Relaxed structures from a DFT study of the reaction Pb (adatom) + Si (top layer) → Pb (top layer) + Si (adatom) (an adatom's exchange into the top layer) on clean Si0.75Ge0.25(001)-2×1, strained to the lattice of Si (−1.0%)

They can include metastable forms and reference structures, such as a clean host or a free molecule. Learned potentials proposed many of the starting structures, and made any amorphous part.

A slab (Ge27H32PbSi85), relaxed in r2SCAN+rVV10 with the first 64 atoms held:
145
Lattice="15.3748 0 0 0 15.3748 0 0 0 25" pbc="T T F"
H 1.922 0.796 6.033
H 5.766 0.796 6.033
H 9.609 0.796 6.033
H 13.453 0.758 6
H 1.922 3.047 6.033
H 5.766 3.047 6.033
H 9.609 3.047 6.033
H 13.453 3.085 6
H 1.922 4.64 6.033
H 5.766 4.64 6.033
H 9.609 4.602 6
H 13.453 4.602 6
H 1.922 6.891 6.033
H 5.766 6.891 6.033
H 9.609 6.929 6
H 13.453 6.929 6
H 1.922 8.446 6
H 5.766 8.483 6.033
H 9.609 8.483 6.033
H 13.453 8.483 6.033
H 5.766 10.735 6.033
H 9.609 10.735 6.033
H 13.453 10.735 6.033
H 1.922 10.773 6
H 1.922 12.327 6.033
H 5.766 12.327 6.033
H 9.609 12.327 6.033
H 13.453 12.327 6.033
H 1.922 14.579 6.033
H 5.766 14.579 6.033
H 9.609 14.579 6.033
H 13.453 14.579 6.033
Si 1.922 1.922 7.009
Si 5.766 1.922 7.009
Si 9.609 1.922 7.009
Ge 13.453 1.922 7.009
Si 1.922 5.766 7.009
Si 5.766 5.766 7.009
Ge 9.609 5.766 7.009
Ge 13.453 5.766 7.009
Ge 1.922 9.609 7.009
Si 5.766 9.609 7.009
Si 9.609 9.609 7.009
Si 13.453 9.609 7.009
Si 1.922 13.453 7.009
Si 5.766 13.453 7.009
Si 9.609 13.453 7.009
Si 13.453 13.453 7.009
Si 0 1.922 8.391
Ge 3.844 1.922 8.391
Si 7.687 1.922 8.391
Si 11.531 1.922 8.391
Ge 0 5.766 8.391
Si 3.844 5.766 8.391
Si 7.687 5.766 8.391
Si 11.531 5.766 8.391
Si 0 9.609 8.391
Si 3.844 9.609 8.391
Si 7.687 9.609 8.391
Si 11.531 9.609 8.391
Ge 0 13.453 8.391
Ge 3.844 13.453 8.391
Si 7.687 13.453 8.391
Si 11.531 13.453 8.391
Si 11.56 3.84 9.738
Si 7.598 3.85 9.741
Si 3.9 7.685 9.742
Si 7.651 11.534 9.737
Si 11.529 11.534 9.735
Si 7.673 0.002 9.763
Si 15.362 0.024 9.778
Si 15.332 3.822 9.787
Si 3.837 3.876 9.782
Si 0.017 7.704 9.754
Ge 7.673 7.68 9.792
Ge 11.569 7.681 9.776
Si 3.845 11.517 9.762
Si 15.347 11.513 9.761
Ge 3.9 15.368 9.849
Ge 11.595 15.369 9.803
Ge 9.572 3.835 11.042
Si 1.962 7.689 11.02
Si 9.586 11.523 11.021
Si 1.902 11.578 11.043
Si 1.901 0.002 11.097
Si 1.893 3.871 11.093
Si 9.637 7.681 11.12
Si 9.603 15.373 11.08
Si 13.424 3.786 11.204
Si 5.722 3.862 11.206
Si 5.758 7.69 11.214
Ge 13.519 7.692 11.244
Ge 13.427 11.533 11.219
Ge 5.752 11.568 11.227
Si 5.838 15.356 11.266
Si 13.523 15.355 11.267
Si 1.939 9.627 12.286
Si 1.922 1.933 12.391
Si 9.6 1.906 12.428
Si 1.932 5.819 12.445
Si 9.621 5.757 12.433
Si 9.622 9.629 12.398
Si 9.594 13.431 12.364
Si 1.945 13.467 12.451
Si 13.424 1.897 12.643
Ge 5.737 1.942 12.654
Ge 13.455 5.696 12.675
Ge 5.731 5.784 12.681
Ge 5.783 9.585 12.67
Si 13.435 9.615 12.663
Si 13.529 13.444 12.685
Si 5.778 13.483 12.708
Si 3.683 9.603 13.815
Si 0.119 9.653 13.785
Si 3.701 1.85 13.936
Si 11.43 1.816 13.927
Ge 0.08 1.94 13.949
Si 11.44 9.491 13.939
Si 7.816 13.332 13.928
Ge 11.462 13.54 13.926
Si 3.744 13.58 13.95
Ge 7.769 2.044 14.033
Si 0.098 5.574 13.988
Ge 7.793 5.681 14.028
Si 11.427 5.843 13.962
Si 3.723 5.917 14.038
Si 7.831 9.744 13.956
Si 0.139 13.275 14.022
Si 0.924 7.633 14.583
Si 10.576 3.828 14.73
Si 2.836 3.873 14.692
Si 8.732 7.737 14.701
Si 10.532 11.497 14.695
Si 1.048 15.285 14.744
Si 8.7 15.355 14.676
Ge 3.266 11.542 15.116
Si 3.134 7.853 15.324
Si 0.741 11.363 15.268
Si 10.917 0.015 15.411
Si 0.633 3.793 15.445
Si 10.955 7.683 15.403
Si 8.31 11.546 15.433
Ge 3.329 0.025 15.546
Ge 8.32 3.854 15.686
Pb 2.336 10.17 17.312

A slab (Ge27H32PbSi85), relaxed in r2SCAN+rVV10 with the first 64 atoms held:
145
Lattice="15.3748 0 0 0 15.3748 0 0 0 25" pbc="T T F"
H 1.922 0.796 6.033
H 5.766 0.796 6.033
H 9.609 0.796 6.033
H 13.453 0.758 6
H 1.922 3.047 6.033
H 5.766 3.047 6.033
H 9.609 3.047 6.033
H 13.453 3.085 6
H 1.922 4.64 6.033
H 5.766 4.64 6.033
H 9.609 4.602 6
H 13.453 4.602 6
H 1.922 6.891 6.033
H 5.766 6.891 6.033
H 9.609 6.929 6
H 13.453 6.929 6
H 1.922 8.446 6
H 5.766 8.483 6.033
H 9.609 8.483 6.033
H 13.453 8.483 6.033
H 5.766 10.735 6.033
H 9.609 10.735 6.033
H 13.453 10.735 6.033
H 1.922 10.773 6
H 1.922 12.327 6.033
H 5.766 12.327 6.033
H 9.609 12.327 6.033
H 13.453 12.327 6.033
H 1.922 14.579 6.033
H 5.766 14.579 6.033
H 9.609 14.579 6.033
H 13.453 14.579 6.033
Si 1.922 1.922 7.009
Si 5.766 1.922 7.009
Si 9.609 1.922 7.009
Ge 13.453 1.922 7.009
Si 1.922 5.766 7.009
Si 5.766 5.766 7.009
Ge 9.609 5.766 7.009
Ge 13.453 5.766 7.009
Ge 1.922 9.609 7.009
Si 5.766 9.609 7.009
Si 9.609 9.609 7.009
Si 13.453 9.609 7.009
Si 1.922 13.453 7.009
Si 5.766 13.453 7.009
Si 9.609 13.453 7.009
Si 13.453 13.453 7.009
Si 0 1.922 8.391
Ge 3.844 1.922 8.391
Si 7.687 1.922 8.391
Si 11.531 1.922 8.391
Ge 0 5.766 8.391
Si 3.844 5.766 8.391
Si 7.687 5.766 8.391
Si 11.531 5.766 8.391
Si 0 9.609 8.391
Si 3.844 9.609 8.391
Si 7.687 9.609 8.391
Si 11.531 9.609 8.391
Ge 0 13.453 8.391
Ge 3.844 13.453 8.391
Si 7.687 13.453 8.391
Si 11.531 13.453 8.391
Si 11.558 3.844 9.737
Si 7.6 3.85 9.737
Si 7.662 11.534 9.75
Si 11.532 11.534 9.743
Si 15.362 0.02 9.764
Si 15.327 3.823 9.765
Si 3.845 3.87 9.768
Si 0.019 7.712 9.773
Si 3.901 7.69 9.754
Ge 7.684 7.683 9.808
Ge 11.573 7.686 9.791
Si 3.845 11.509 9.765
Si 15.348 11.505 9.764
Ge 3.902 15.369 9.838
Si 7.656 15.37 9.75
Ge 11.578 15.373 9.788
Si 1.891 3.846 11.045
Ge 9.569 3.888 11.046
Si 1.967 7.693 11.05
Si 9.597 11.542 11.05
Si 1.905 0.007 11.079
Si 1.905 11.528 11.055
Si 9.581 15.373 11.057
Si 13.434 3.832 11.185
Si 5.724 3.859 11.194
Si 5.759 7.682 11.233
Si 9.646 7.677 11.153
Ge 5.751 11.547 11.235
Ge 13.432 11.515 11.228
Si 13.51 15.364 11.224
Ge 13.522 7.694 11.279
Si 5.829 15.352 11.26
Si 1.905 1.931 12.382
Si 9.52 1.918 12.352
Si 1.913 5.763 12.383
Si 1.929 9.611 12.396
Si 9.636 9.642 12.412
Si 1.927 13.458 12.391
Si 9.602 13.472 12.393
Si 9.661 5.767 12.498
Ge 5.71 1.936 12.641
Si 13.42 1.917 12.557
Si 13.518 13.464 12.633
Ge 13.444 5.705 12.723
Ge 5.756 5.761 12.68
Ge 5.789 9.58 12.713
Si 13.467 9.618 12.719
Si 5.784 13.47 12.693
Si 11.383 1.938 13.724
Si 3.676 1.833 13.935
Ge 0.028 2.015 13.93
Si 3.698 5.862 13.946
Si 0.121 9.715 13.944
Si 0.115 13.317 13.93
Ge 11.498 13.515 13.94
Si 3.744 13.592 13.914
Ge 7.75 2.087 13.999
Si 0.135 5.639 13.953
Si 11.42 5.739 14.039
Si 3.721 9.458 13.956
Si 11.452 9.475 13.964
Si 7.857 9.726 13.971
Si 7.808 13.324 13.953
Ge 7.81 5.654 14.057
Si 8.608 0.012 14.649
Si 2.804 3.849 14.691
Si 0.995 7.678 14.678
Si 8.742 7.711 14.714
Ge 2.875 11.532 14.741
Si 10.545 11.476 14.718
Si 0.963 15.343 14.685
Si 10.889 0.104 15.213
Si 10.823 3.75 15.172
Si 3.205 7.664 15.413
Si 10.957 7.653 15.391
Si 0.573 11.524 15.434
Si 8.323 11.535 15.439
Ge 3.248 0.011 15.527
Si 0.582 3.849 15.451
Ge 8.369 3.815 15.696
Pb 12.541 2.05 16.459

A slab (Ge27H32PbSi85), relaxed in r2SCAN+rVV10 with the first 64 atoms held:
145
Lattice="15.3748 0 0 0 15.3748 0 0 0 25" pbc="T T F"
H 1.922 0.796 6.033
H 5.766 0.796 6.033
H 9.609 0.796 6.033
H 13.453 0.758 6
H 1.922 3.047 6.033
H 5.766 3.047 6.033
H 9.609 3.047 6.033
H 13.453 3.085 6
H 1.922 4.64 6.033
H 5.766 4.64 6.033
H 9.609 4.602 6
H 13.453 4.602 6
H 1.922 6.891 6.033
H 5.766 6.891 6.033
H 9.609 6.929 6
H 13.453 6.929 6
H 1.922 8.446 6
H 5.766 8.483 6.033
H 9.609 8.483 6.033
H 13.453 8.483 6.033
H 5.766 10.735 6.033
H 9.609 10.735 6.033
H 13.453 10.735 6.033
H 1.922 10.773 6
H 1.922 12.327 6.033
H 5.766 12.327 6.033
H 9.609 12.327 6.033
H 13.453 12.327 6.033
H 1.922 14.579 6.033
H 5.766 14.579 6.033
H 9.609 14.579 6.033
H 13.453 14.579 6.033
Si 1.922 1.922 7.009
Si 5.766 1.922 7.009
Si 9.609 1.922 7.009
Ge 13.453 1.922 7.009
Si 1.922 5.766 7.009
Si 5.766 5.766 7.009
Ge 9.609 5.766 7.009
Ge 13.453 5.766 7.009
Ge 1.922 9.609 7.009
Si 5.766 9.609 7.009
Si 9.609 9.609 7.009
Si 13.453 9.609 7.009
Si 1.922 13.453 7.009
Si 5.766 13.453 7.009
Si 9.609 13.453 7.009
Si 13.453 13.453 7.009
Si 0 1.922 8.391
Ge 3.844 1.922 8.391
Si 7.687 1.922 8.391
Si 11.531 1.922 8.391
Ge 0 5.766 8.391
Si 3.844 5.766 8.391
Si 7.687 5.766 8.391
Si 11.531 5.766 8.391
Si 0 9.609 8.391
Si 3.844 9.609 8.391
Si 7.687 9.609 8.391
Si 11.531 9.609 8.391
Ge 0 13.453 8.391
Ge 3.844 13.453 8.391
Si 7.687 13.453 8.391
Si 11.531 13.453 8.391
Si 3.822 11.499 9.743
Si 7.67 11.53 9.741
Si 11.537 11.527 9.739
Ge 3.882 0.007 9.822
Si 7.669 0.002 9.755
Ge 11.581 0 9.799
Si 15.355 0.028 9.767
Si 7.614 3.844 9.754
Si 11.541 3.84 9.757
Si 15.327 3.822 9.769
Si 3.852 3.864 9.779
Si 0.029 7.713 9.761
Si 3.901 7.69 9.752
Ge 7.684 7.69 9.811
Ge 11.571 7.694 9.799
Si 15.356 11.499 9.754
Si 1.967 7.693 11.045
Si 9.604 11.556 11.048
Si 1.899 0.015 11.076
Si 9.589 0.028 11.084
Si 1.891 3.838 11.053
Ge 9.562 3.807 11.111
Si 1.902 11.531 11.056
Si 5.808 0.014 11.213
Si 13.513 0.016 11.24
Si 5.738 3.828 11.21
Si 13.43 3.82 11.188
Si 5.759 7.676 11.231
Si 9.642 7.705 11.172
Ge 5.73 11.518 11.173
Ge 13.447 11.514 11.206
Ge 13.539 7.703 11.262
Si 1.906 1.926 12.401
Si 1.915 5.766 12.375
Si 1.923 9.61 12.39
Si 1.935 13.465 12.384
Si 9.668 13.479 12.377
Si 9.553 1.858 12.516
Si 9.626 5.766 12.482
Si 9.612 9.691 12.464
Si 5.709 13.465 12.539
Si 13.414 1.943 12.611
Si 13.553 13.458 12.593
Ge 5.755 1.917 12.692
Ge 5.736 5.749 12.669
Ge 13.474 5.716 12.695
Ge 5.748 9.583 12.694
Si 13.489 9.619 12.706
Si 7.732 13.407 13.685
Si 3.695 1.815 13.937
Si 11.449 1.894 13.909
Si 3.692 5.858 13.941
Si 0.129 13.336 13.913
Si 3.767 13.592 13.892
Ge 11.553 13.559 13.887
Ge 0.039 2.028 13.956
Si 0.15 5.65 13.957
Si 11.45 5.867 13.999
Si 3.702 9.452 13.954
Si 11.488 9.462 13.978
Si 0.129 9.73 13.951
Si 7.78 9.685 14.004
Ge 7.763 1.839 14.137
Ge 7.773 5.617 14.067
Si 10.705 11.516 14.617
Si 2.822 3.834 14.679
Si 10.567 3.861 14.703
Si 1.001 7.692 14.681
Ge 2.893 11.543 14.727
Si 0.982 15.355 14.689
Si 8.712 7.675 14.754
Si 8.404 11.644 15.186
Si 8.411 15.137 15.231
Si 3.212 7.659 15.419
Si 10.944 7.684 15.427
Si 0.59 11.549 15.427
Si 0.622 3.866 15.453
Ge 3.28 15.365 15.526
Ge 8.334 3.768 15.686
Pb 11.089 0.024 15.927
Si 7.026 13.398 16.009
